Crystal, Method, Remark, Thermochemical threshold energy at 0 K [eV]
dissociative electron capture by gaseous GaClBr2 to give GaBr2 + Cl⁻, B2GP-PLYP-D3(BJ)//ωB97X-D3(BJ), not checked against measurements, 0.51
gas-phase dissociative electron attachment e⁻ + GaMe3(CO) → GaMe2(CO) + CH3⁻, CCSD(T)//ωB97X-D3(BJ), not checked against measurements, 3.04